[PBEsol+DMFT] HfMoSn2S8 (space group C2/m): largest paramagnetic-state d-shell local moment at long times = 1.192 μB, maximum instantaneous local moment of a d shell = 2.050 μB
[PBEsol+DMFT] Nb2Ta (space group C2/m, No. 12): largest paramagnetic-state d-shell local moment at long times = 0.128 μB, maximum instantaneous local moment of a d shell = 1.734 μB, effective mass enhancement = 1.074
[PBEsol+DMFT] La2Pd2PSbO2 (space group P4mm, No. 99): largest paramagnetic-state d-shell local moment at long times = 0.004 μB, maximum instantaneous local moment of a d shell = 0.708 μB, effective mass enhancement = 1.010
[PBEsol+DMFT] Hf2ZrVN4 (space group P3m1, No. 156): largest paramagnetic-state d-shell local moment at long times = 0.550 μB, maximum instantaneous local moment of a d shell = 1.804 μB, effective mass enhancement = 1.301
[PBEsol+DMFT] Mg6NbV2Pb3 (space group C2/m, No. 12), fixed Mg6Ti2NbPb3 cell: largest paramagnetic-state d-shell local moment at long times = 3.449 μB, maximum instantaneous local moment of a d shell = 3.642 μB
[PBEsol+DMFT] Ti4S3O3 (space group C2): largest paramagnetic-state d-shell local moment at long times = 0.301 μB, maximum instantaneous local moment of a d shell = 1.447 μB, effective mass enhancement = 1.424
[PBEsol+DMFT] TiCo2P2 (space group P-3m1, No. 164): largest paramagnetic-state d-shell local moment at long times = 0.146 μB, maximum instantaneous local moment of a d shell = 1.607 μB, effective mass enhancement = 1.255
[PBEsol+DMFT] Cr5Cu (space group P2/m): largest paramagnetic-state d-shell local moment at long times = 0.473 μB, maximum instantaneous local moment of a d shell = 2.095 μB, effective mass enhancement = 1.365
[PBEsol+DMFT] Y2NiZnSi2 (space group Pmm2, No. 25), P = 2.5 GPa: largest paramagnetic-state d-shell local moment at long times = 0.058 μB, maximum instantaneous local moment of a d shell = 0.990 μB, effective mass enhancement = 1.066
[PBEsol+DMFT] CaNi3Al2 (space group P6/mmm, No. 191): largest paramagnetic-state d-shell local moment at long times = 0.032 μB, maximum instantaneous local moment of a d shell = 0.943 μB, effective mass enhancement = 1.170
[PBEsol+DMFT] CsNaTiO3 (space group Cmcm, No. 63): largest paramagnetic-state d-shell local moment at long times = 0.000 μB, maximum instantaneous local moment of a d shell = 1.208 μB
[PBEsol+DMFT] Ta4TiC2N3 (space group P3m1, No. 156): largest paramagnetic-state d-shell local moment at long times = 0.146 μB, maximum instantaneous local moment of a d shell = 1.392 μB, effective mass enhancement = 1.081